DFT results

## ordered OsGe₀.₂₅Si₀.₇₅ (P2₁, No. 4), (101) facet
r2SCAN meta-GGA results
remark: may be polar
surface energy: 2.2 J/m2

## Co1 Ni4 Sc2 Sn5 Zr3 (C2, No. 5), (301̄) facet
r2SCAN meta-GGA results
surface energy: 1.7 J/m2

## Ir2 Pb3 Te3 (R3̄, No. 148), (101̄1) facet
r2SCAN+rVV10 results
remark: may be polar
surface energy: 0.9 J/m2

## As1 B3 P2 (Cmc2₁, No. 36), (110) facet
r2SCAN+rVV10 results
surface energy: 1.7 J/m2

## Ge7 Hf1 Se16 (P4̄, No. 81), (101) facet
r2SCAN+rVV10 results
surface energy: 0.5 J/m2

## wolframite-type MgMoO4 (P2/c), (111) surface
r2SCAN meta-GGA results
surface energy: 0.8 J/m2

## Co2 Nb2 Ni1 Si3 Ti1 (P2₁/c, No. 14), (201̄) facet, no spin
r2SCAN meta-GGA results
surface energy: 2.7 J/m2

## Au1 N1 Ti2 (Cmcm, No. 63), (010) facet
r2SCAN meta-GGA results
surface energy: 1.7 J/m2

## In1 Sb1 Te1 Zn1 (Pmn2₁, No. 31), (010) facet
r2SCAN+rVV10 results
surface energy: 0.4 J/m2

## As2 In1 K3 (Ibam, No. 72), (211) facet
r2SCAN+rVV10 results
surface energy: 0.4 J/m2

## MgNi7Sn4O16 (R-3m), (10-17) surface
r2SCAN meta-GGA results
remark: may be polar
surface energy: 1.5 J/m2

## CsScSeS (R3m), (10-11) surface
r2SCAN+rVV10 results
surface energy: 0.5 J/m2